Calculated properties

compound; system; method; remark; log10 of the surface reaction rate constant relative to the adsorbed state, k in s⁻¹, T = 250 °C
amorphous SiO2 with 4.1 OH/nm²; "reaction Ru(tmm)(CO)3 → Ru(tmm)(CO)2* + CO (Ru(tmm)(CO)3 = tricarbonyl(trimethylenemethane)ruthenium) at a full inhibitor layer of trimethoxy(phenyl)silane (bound by SiPh(OMe)3 + H* → SiC8H11O2* + CH4O; 2.1 per nm²), 1.45 nm² supercell, gas pressure 10 Pa"; transition-state theory on optB88-vdW//r2SCAN+rVV10; "not checked against measurements; one patch of a glass that a learned potential made; the slab has a lower form; with estimated vibrations"; -11.1
amorphous Si3N4 film surface with NH2 and NH site densities of 4.3 and 4.3 nm⁻², respectively; "reaction EtSH → SEt* + H* (by S-H scission, opening one of the surface's Si-N bonds; EtSH = ethanethiol), 1.16 nm² supercell, gas pressure 10 Pa"; transition-state theory on rev-vdW-DF2//r2SCAN+rVV10; "this method missed its lab check on sticking probabilities; its edge-sharing tetrahedra may be unusually reactive; one patch of a glass that a learned potential made; the slab has a lower form; with estimated vibrations"; 5.0